Simulation summary

Within r2SCAN+rVV10, rhombohedral Au3 Bi2 Na1 Rb2 (R3̄m) is found to have a density of 8.27 g/cm³ and a cohesive energy of 2.77 eV/atom. hexagonal Mn2 N3 Re1 (P6₃/mmc) was studied in DFT (PBE), where its net moment equals 0.00 μB/atom. tetragonal Cr5 Ga3 (I4/mcm) was studied in DFT (PBEsol), where its energy of formation equals 0.03 eV/atom. Within HSE06 hybrid DFT, CaMn2Sb2 (I41md) is found to have a calculated band gap of 1.01 eV. Within HSE06 hybrid DFT, K2FeSe2 (Ibam) is found to have a largest atomic moment of 3.49 μB, a magnetisation of 0.00 T and a lead of parallel spins over the best other order of -1 meV per magnetic atom. Within a test of r2SCAN's magnetic order (no splitting calculated), Ag2FeSiS4 (Pc) is found to have a mean altermagnetic splitting in HSE06 of 0.000 eV. tetragonal As4 K4 Mn2 Ti1 (I4̄2m) was studied in r2SCANh, where its largest atomic moment equals 4.33 μB, its magnetisation equals 0.00 T and its lead of parallel spins over the best other order equals -27 meV per magnetic atom. Within r2SCAN meta-GGA, rhombohedral Ca1 Gd1 N5 Ti3 (R3m) (remark: the magnetic order is undecided) is found to have a largest atomic moment of 6.89 μB, a magnetisation of 0.72 T, a size of the spin polarisation at Fermi level of 1 % and a lead of parallel spins over the best other order of 1 meV per magnetic atom.